Calculated properties

compound  symmetry  case  method  work function [eV]
Bi2Cs5(121) surface  Ibam  -  DFT (r2SCAN)  1.81
ZnFe3C(0001) surface  R-3m  -  DFT (r2SCAN)  5.00
CuPt2(210) surface  Pnma  -  DFT (r2SCAN)  5.46
CuNi6Zr2(13-1) surface  C2/m  no spin  DFT (r2SCAN)  4.10